formula  symmetry  functional  remark  energy above hull (E_hull) [meV atom⁻¹]  density [g/cm³]
Sc2ErLi3Se6  C2/m  r²SCAN  4f levels left out  4  4.88